At the HSE06 on r2SCAN geometries level, a Zn atom (neighbours O at 1.91, 1.96, 1.97 and 2.17 Å; nearest metal Zn at 3.02 Å; 2.62 Å from the defect) at interstitial H (charge +1; as a hydroxyl; nearest metals Zn at 2.4 Å, In at 2.6 Å, Zn at 2.6 Å, Zn at 2.8 Å and In at 2.9 Å) in amorphous InGaZnO4 of low density (5.24 g/cm³) (remark: such values missed their lab check; a learned potential made the glass) shows a ⁶⁷Zn NQCC (C_Q) of 29.2 MHz and a η (EFG) of 0.27.
At the ωB97M-V//r2SCAN+rVV10 level, AlMe2Cl adsorbed on amorphous SiO2 with 2.1 OSiMe3 and 2.1 OH per nm² (adsorbed as the whole molecule, 0.69 per square nanometre) (remark: not checked against measurements; distant slab atoms move, so it may depend on the cell's size; one small patch, and a learned potential made the glass; the surface is metastable, as it has a lower form) shows an E(adsorbate/surface) − E(surface) − ½E([AlMe2Cl]2) of -0.71 eV.